Computed values

Within r²SCAN+U shifted to the HSE06 gap, K2NiF4-type CoLa$_{2}$O$_{4}$ is found to have an ordinary index n$_{o}$ at 589 nm (E ⊥ c) of 2.23 and a refractive index at 589 nm for light polarized along c of 2.28.
Within r²SCAN, IrCuZn (C2/m) is found to have a cell volume per atom of 13.1 Å³ per atom.
Within r²SCAN, the Mg-Ir-Zn compound Mg$_{2}$Ir$_{2}$Zn (Immm, orthorhombic) is found to have an Ir 5d partial density of states at the Fermi level per eV per Ir atom of 0.72 and a Zn 3d partial density of states at the Fermi level per eV per Zn atom of 0.030.
Within r²SCAN, the Ba-Sr-Au compound BaSr$_{2}$Au$_{9}$ (R-3m, rhombohedral) is found to have a ħω_p (intraband, unscreened) of 3.86 eV, a smallest principal value of unscreened ħω_p of 3.73 eV, a plasmonic quality factor −ε$_{1}$/ε$_{2}$ at 633 nm of 1.2, a solar absorptivity of the opaque material of 33 %, a daylight transmission at 10 nm thickness of 46 % and a width of the hyperbolic region of 0.00 eV.
Within r²SCAN shifted to the HSE06 gap, CaO$_{8}$P$_{2}$Si (C2/m, monoclinic) is found to have a n$_{b}$(589 nm) of 1.64, a RI (589 nm, ⊥ bc plane) of 1.64 and a refractive index at 589 nm for light polarized along c of 1.67.
cerium titanium vanadium oxide (CeTiV$_{2}$O$_{6}$) (P1, triclinic) was studied in r²SCAN+U shifted to the HSE06 gap, where its n$_{∞}$ equals 2.33, its optical permittivity ε$_{opt}$ equals 5.42, its refractive index n (λ = 589 nm) equals 2.62, its zero-frequency electronic birefringence Δn(0) equals 0.173, its birefringence (λ = 589 nm) equals 0.417 and its photon energy hν at the 1 per micron onset of direct absorption equals 2.06 eV.
C$_{18}$H$_{13}$NO (C2/c, monoclinic) was studied in r²SCAN+rVV10, where its avg. Bader charge (C) equals 0.10 e, its avg. Bader charge (H) equals 0.06 e, its avg. Bader charge (O) equals -1.19 e and its avg. Bader charge (N) equals -1.34 e.
the Sc-Co-Ni compound Sc$_{2}$Co$_{3}$Ni (R-3m, rhombohedral) was studied in r²SCAN, where its compression modulus equals 141 GPa.
La2RhAuC (P4/mmm) was studied in r²SCAN, where its occupation n_5d per La atom equals 2.0, its centroid of the occupied La 5d PDOS (E$_{F}$ = 0) equals -2.60 eV, its occupation n_4f per La atom equals 0.2, its centroid of the occupied La 4f PDOS (E$_{F}$ = 0) equals -2.24 eV, its occupation n_4d per Rh atom equals 8.0 and its centroid of the occupied Rh 4d PDOS (E$_{F}$ = 0) equals -2.94 eV.
Within r²SCAN+rVV10, the Ca-La-Sc-Bi compound CaLa$_{2}$ScBi$_{4}$ (P2/m, monoclinic) is found to have a mean imaginary part of the interband dielectric function from 800 to 2500 nm of 17.
Within r²SCAN+U, barium cobalt tantalum oxide (Ba$_{4}$CoTa$_{10}$O$_{30}$) (Imm2, orthorhombic) is found to have a calculated electronic band gap of 2.93 eV.
Ba2GeTe2S2 (P21/m) was studied in r²SCAN+rVV10, where its Pugh ratio (K/G) equals 1.96, its longitudinal sound velocity equals 3.28 km/s, its speed of sound (transverse waves) equals 1.81 km/s, its mean sound velocity v$_{m}$ equals 2.02 km/s, its Debye temperature equals 189 K and its minimum lattice thermal conductivity equals 0.38 W m⁻¹ K⁻¹.